Co2Ni3 [C2/m] / MACE-MPA-0 (machine-learned potential) / average volume per atom 11.0 Å³ per atom
Sr$_2$AgPdNi$_4$Au$_4$ [C2] / r2SCAN meta-GGA / average volume per atom 18.1 Å³ per atom